r2SCAN run on monoclinic Pt2Pd8Mg in C2/m, monoclinic finished: worst-axis ρ0λ = 11.5 ×10⁻¹⁶ Ω m², charge-current spin polarization Pj = 12 %
r2SCAN run on orthorhombic Pt6MoNb in Pmm2, orthorhombic finished: worst-axis ρ0λ = 49.4 ×10⁻¹⁶ Ω m²
r2SCAN run on Zr5Sn3O in P63/mcm finished: worst-axis ρ0λ = 35.9 ×10⁻¹⁶ Ω m²
r2SCAN run on orthorhombic Au2PdLa in Cmcm, orthorhombic finished: worst-axis ρ0λ = 32.9 ×10⁻¹⁶ Ω m²
r2SCAN run on monoclinic SnGaSc2 in P2_1/m, monoclinic finished: worst-axis ρ0λ = 37.3 ×10⁻¹⁶ Ω m²
r2SCAN run on tetragonal SnYLa in I4/mmm, tetragonal finished: worst-axis ρ0λ = 97.6 ×10⁻¹⁶ Ω m², charge-current spin polarization Pj = 51 %
r2SCAN run on YCu6Ga4 in P-6m2 finished: worst-axis ρ0λ = 15.2 ×10⁻¹⁶ Ω m²
r2SCAN run on BaYbZn2Sn2 in P-3m1 finished: worst-axis ρ0λ = 75.0 ×10⁻¹⁶ Ω m²
r2SCAN run on tetragonal GaPd7Te2 in I4/mmm, tetragonal finished: worst-axis ρ0λ = 37.3 ×10⁻¹⁶ Ω m²
r2SCAN run on WNi6Ag in P4/mmm finished: worst-axis ρ0λ = 47.2 ×10⁻¹⁶ Ω m²
r²SCAN+rVV10 run on tetragonal AuPrSb2 in P4/nmm, tetragonal finished: worst-axis ρ0λ = 68.4 ×10⁻¹⁶ Ω m²
r2SCAN run on TiNbAu in P21/m finished: worst-axis ρ0λ = 27.6 ×10⁻¹⁶ Ω m²
r2SCAN run on orthorhombic GaAg3Y in Pmmn, orthorhombic finished: worst-axis ρ0λ = 18.2 ×10⁻¹⁶ Ω m²
r2SCAN run on Mg2Ni3P in R-3m finished: worst-axis ρ0λ = 16.7 ×10⁻¹⁶ Ω m²
r2SCAN run on orthorhombic PtRhRuV in Pmmm, orthorhombic finished: worst-axis ρ0λ = 11.7 ×10⁻¹⁶ Ω m²
r2SCAN run on tetragonal Zr2MgSc in P4/mmm, tetragonal finished: worst-axis ρ0λ = 38.8 ×10⁻¹⁶ Ω m²